Simulation summary

With HISS, we obtain for S_O in ordered Hf0.5Zr0.5O2 (Pc, no. 7) (at an O site coordinated by 2 Hf and 1 Zr (mean distance 2.11 Å), magnetic moment 1 μB in charge state +3 and 0 μB in charge state +2, metastable configuration in charge state +2) (remark: one charge is never the lowest (negative U); such values missed their lab check) a reorganization energy in charge state +3, from the optimized geometry of charge state +2 of 1.27 eV, a SHR in charge state +3, from the geometry of charge state +2 of 34, an effective vibrational energy ħΩ of the charge +3 state along the +3/+2 configuration coordinate of 32 meV, a reorganization energy in charge state +2, from the optimized geometry of charge state +3 of 1.84 eV, a SHR in charge state +2, from the geometry of charge state +3 of 49 and an effective vibrational energy ħΩ of the charge +2 state along the +3/+2 configuration coordinate of 34 meV.
With r2SCAN, we obtain for O_i in A-lanthanum sesquioxide (total magnetization (μB): 0 for q = 0, 1 for q = -1, metastable minimum for q = 0) (remark: one charge is never the lowest (negative U); from an extrapolated curve; such values missed their lab check) a reorganization energy in charge state 0, from the optimized geometry of charge state -1 of 1.97 eV and a reorganization energy in charge state -1, from the optimized geometry of charge state 0 of 3.85 eV.
Calculations on Ce_Si in diamond cubic elemental silicon with HSE06 (remark: not converged with the cell's size; a charge may not be stable; not checked against measurements) yield a Franck–Condon shift for hole capture at charge 0 of 0.18 eV, a lower bound to the Huang-Rhys S factor for hole capture at a centre in charge state 0 of 6.6, a classical activation energy for non-radiative capture of a hole by the defect with charge 0 of 0.25 eV and a photoluminescence peak energy for radiative recombination of a valence-band hole with the defect in charge state 0 of 0.43 eV.
Calculations on C on N's site next to a vacancy of Al in wurtzite AlN (P63mc) (net spin 0 μB at charge -2 and 1 μB at charge -3, in a metastable form at charge -2) with r2SCAN (remark: the pair isn't bound at some charges; such values missed their lab check) yield a reorganization energy in charge state -2, from the optimized geometry of charge state -3 of 0.52 eV, a SHR in charge state -2, from the geometry of charge state -3 of 9.2, an effective vibrational energy ħΩ of the charge -2 state along the -2/-3 configuration coordinate of 44 meV, a reorganization energy in charge state -3, from the optimized geometry of charge state -2 of 0.55 eV, a SHR in charge state -3, from the geometry of charge state -2 of 9.6 and an effective vibrational energy ħΩ of the charge -3 state along the -2/-3 configuration coordinate of 45 meV.